Computed values

Crystal & Symmetry & Case & Functional & Remark & Result \\
\hline
GaZnRhIr & F$\bar{4}$3m & - & HSE & - & DOS within ~0.2 eV of E$_F$ 0.201 states/eV per atom; Fermi-surface average of v$_F$ 11.10 10⁵ m/s \\
(100)-oriented Ac$_2$SrS$_2$H$_4$ surface & I4/mmm & 6.2 Å film & GGA-PBEsol & - & valence band maximum below the vacuum level 3.35 eV \\
(101)-oriented Ti$_6$CBi$_2$ surface & I4/mmm & 9.7 Å film & HSE & - & theoretical band-gap energy 0.00 eV \\
CaRuSn & P4/nmm & (100) surface, 11.3 Å film & HISS & doubtful: it includes the strain energy of another functional's geometry & γ$_{surf}$ 1.31 J/m2 \\
(100)-oriented ULi$_3$O$_4$ surface & I4/mmm & 6.7 Å film & MACE-MPA-0 (machine-learned potential) & - & γ$_{surf}$ 0.43 J/m2 \\
Sc$_6$GeSe$_2$S$_3$ & C2/m & - & PET-OMat-S (machine-learned potential) & - & formation energy from the elements -1.63 eV per atom \\
WTiZr$_3$Si$_3$ & P$\bar{6}$c2 & neutral antisite Ti on the W sublattice, 32-atom cell & LDA & - & DOS within ~0.4 eV of E$_F$ 0.602 states/eV per atom \\
NbTaLi$_6$O$_8$ & P$\bar{1}$ & - & MS-B86bl & - & theoretical band-gap energy 2.67 eV \\
Ga$_2$InMg$_9$ & P4/mmm & Si replacing Ga, 1 in 8 & r2SCAN-L & doubtful: it includes the strain energy of another functional's geometry & substitution energy E$_{sub}$ 0.50 eV \\
In$_2$CuNiPd & P3m1 & neutral Pd self-interstitial, 30-atom cell, from the pure elements & r²SCAN & - & formation energy -1.63 eV \\
CsHBr2 & I4/mcm & - & GGA-PBEsol & - & elastic tensor component C$_{44}$ 4.84 GPa; highest Γ-point phonon frequency of the simulation cell 1006 cm⁻¹; VRH Poisson's ratio 0.307; longitudinal acoustic velocity (polycrystalline average) 2.205 km s⁻¹; v$_t$ (polycrystal) 1.164 km s⁻¹; θ$_D$^el 120.1 K \\
Zn$_5$Mn$_2$ & C2/c & - & PET-OMat-S (machine-learned potential) & not the ground state & compression modulus 77 GPa \\
(101)-oriented MoHfSi$_4$ surface & P4/mmm & 12.0 Å film & GGA-PBEsol & - & WF 4.81 eV \\
K2S3 & Cmc21 & (100) surface, 7.2 Å film & r²SCAN & - & valence band maximum below the vacuum level 4.83 eV \\
ScY$_3$La$_2$Te$_6$ & P$\bar{1}$ & neutral antisite La on the Y sublattice (site 1 of 2), 36-atom cell, from the pure elements & LDA & doubtful: it includes the strain energy of another functional's geometry & formation energy -0.63 eV \\
(110)-oriented Hf$_5$CN$_4$ surface & I4/mmm & 9.0 Å film & r²SCAN & - & DOS within ~0.2 eV of E$_F$ 0.240 states/eV per atom \\
LiBa2RuO6 & Fm-3m & Ag substituting for Li, 1 in 4 & r²SCAN & - & DOS within ~0.4 eV of E$_F$ 0.424 states/eV per atom; spin polarization near the Fermi level 74.57 %; total magnetization of the cell 5.164 Bohr magnetons; maximum spin magnetic moment on a single atom 0.786 Bohr magnetons \\
Y8Ge3SbTe4 & R-3m & neutral N interstitial, 32-atom cell & HSE12 & - & DOS within ~0.4 eV of E$_F$ 0.119 states/eV per atom \\
(010)-oriented Ga$_2$In$_4$Sr$_3$ surface & C2/m & 7.3 Å film & HSE & - & WF 3.47 eV \\
(010)-oriented Bi$_2$AgO$_3$F surface & P2$_1$/m & 5.3 Å film & HSE & - & EA 2.80 eV \\
(010)-oriented Bi$_2$O$_3$ surface & Pbcn & 5.2 Å film & HISS & - & valence band maximum below the vacuum level 6.09 eV \\
AgRbS$_3$ & - & thin (001)-oriented layer, about 10 Å thick (on the ordered crystal's own axes), with Te for the outermost S & r²SCAN & - & theoretical lowest direct bandgap 1.575 eV \\
(110)-oriented AuPt$_5$ surface & P4/mmm & 3.9 Å film & GGA-PBEsol & - & WF 5.79 eV \\
(110)-oriented PtNbSi surface & Pnma & 8.2 Å film & HSE & - & theoretical band-gap energy 0.00 eV \\
ScPd4Au3 & I4/mmm & - & SevenNet-0 (machine-learned potential) & without LO-TO splitting & highest phonon wavenumber at q = 0 (without LO–TO splitting) 169 cm⁻¹ \\
Ru$_7$Nb$_2$Ta$_2$Ti$_3$ & Pm & neutral Ru monovacancy (site 3 of 7), 28-atom cell & GGA-PBEsol & - & DOS within ~0.4 eV of E$_F$ 0.679 states/eV per atom \\
(110)-oriented ZrHf$_4$C$_2$N$_3$ surface & I4mm & 6.8 Å film & PET-OMat-S (machine-learned potential) & - & γ$_{surf}$ 1.35 J/m2 \\
BiSb$_3$S$_6$ & P2$_1$/m & - & GGA-PBEsol & doubtful & hole eff. mass (directional harmonic avg.) 1.066 mₑ \\
Hf2TiIrO8 & Cmm2 & (010) surface, 10.1 Å film & HISS & - & theoretical band-gap energy 0.00 eV \\
CuAu$_8$Ge$_2$ & C2/m & neutral antisite Cu on the Ge sublattice, 33-atom cell & WC & - & DOS within ~0.4 eV of E$_F$ 0.292 states/eV per atom \\
Ni$_2$PdCo$_2$ & I4/mmm & - & HISS & - & magnetic moment per atom 1.21 μB/atom \\
Zn$_5$FeSc$_6$ & Immm & - & GGA-PBEsol & - & DOS within ~0.4 eV of E$_F$ 0.702 states/eV per atom; G$_{VRH}$ 46.83 GPa; polycrystalline Young's modulus (Hill) 119.7 GPa; VRH Poisson's ratio 0.278; longitudinal acoustic velocity (polycrystalline average) 5.403 km s⁻¹; v$_t$ (polycrystal) 2.998 km s⁻¹ \\